Calculated properties

Crystal	Space group	System	Method	Result
As1 Be1 Li1	P4/nmm, tetragonal	-	diffusion Monte Carlo on cohesion (with LDA's fixed nodes)	cohesive energy by diffusion Monte Carlo 3.17 eV per atom
H2 K1 O7 Sc1 Si2	P2₁, monoclinic	-	DD-r²SCANH	calculated band gap 8.99 eV
C2 Cs1 N3	Imm2, orthorhombic	-	r²SCAN+rVV10	net moment 0.00 μB/atom
Co1 O4 V1	Imma, orthorhombic	no spin	r²SCAN+U	density 5.14 g/cm³